Simulation summary

- pyrochlore Nd₂Sn₂O₇, Sn-119 Mossbauer data: DFT-r2SCAN Sn isomer shift relative to CaSnO₃ or SnO₂ 0.12 mm/s, QS(Sn) -0.57 mm/s, principal component of the electric field gradient at the tin site 6.83 ×10²¹ V/m², Sn-site field-gradient asymmetry parameter 0.00
- Pd₂ZnAl₄ in P4/mmm: DFT-r2SCAN unscreened intraband plasma energy 6.84 eV, minimum unscreened plasma energy over polarizations 6.66 eV, energy of the lowest plasmon mode 16.59 eV, solar absorptance of an opaque sample 34 %, visible light transmittance of a 10 nm film 23 %, hyperbolic spectral bandwidth Δ(ħω) 0.00 eV
- CsTl2Sn2Cl7 in Imm2: r2SCAN+rVV10 electron DOS effective mass 3.0 mₑ, CB effective density of states at 300 K 1.3e+20 cm⁻³, CB1–CB2 separation 0.00 eV, effective mass of holes 0.61 mₑ, valence-band density-of-states effective mass 2.2 mₑ, effective density of states for holes at T = 300 K 8e+19 cm⁻³
- YMgTe₂ in Amm2: r2SCAN+rVV10 DOS(EF) (with SOC) 0.15 per eV per atom
- Ca₃Au₃Ga₂ in Cmcm: DFT-r2SCAN unscreened intraband plasma energy 3.12 eV, minimum unscreened plasma energy over polarizations 2.08 eV, energy of the lowest plasmon mode 11.21 eV, negative of the ratio of the real to the imaginary part of the permittivity at 633 nm 0.53, solar absorptance of an opaque sample 36 %, visible light transmittance of a 10 nm film 32 %
- PdPt3Cu2 in P-3m1: DFT-r2SCAN G-modulus 76.6 GPa, Young's modulus 206 GPa, ν 0.34, crystallographic density Dx 16 g cm⁻³, B 220 GPa, A^U 0.97
- CrCo₂Pt in P4/mmm: DFT-r2SCAN volume per atom 13 Å3/atom
- half-Heusler ThPtSn: r2SCAN shifted to the HSE06 gap linear absorption coefficient (direct transitions, 589 nm) 95 per μm, theoretical maximum power conversion efficiency of a 0.5 μm thick solar cell from direct absorption 25.0 %
- Tl₂HgCl₃F in Immm: r2SCAN+rVV10 minimum Hg–F interatomic distance 2.25 Å, minimum Hg–Cl interatomic distance 2.59 Å, minimum Tl–Cl interatomic distance 3.09 Å
- CaIrIn3Ga in Pmma: DFT-r2SCAN average QTAIM charge of Ca 1.38 e, average QTAIM charge of Ir -1.45 e, average QTAIM charge of In 0.09 e, average QTAIM charge of Ga -0.20 e
- Rb₂ScGaBr₆ in R3̄: r2SCAN+rVV10 basal-plane hole effective mass 0.99 mₑ, hole effective mass along the c axis 1.1 mₑ
- GdICl₂ in C2/m: r2SCAN+rVV10 shifted to the HSE06 gap n(0) 1.82, high-frequency relative permittivity 3.32, real part of the complex refractive index at 589 nm 1.86, optical birefringence (λ → ∞) 0.088, birefringence Δn at 589 nm 0.101, νd 31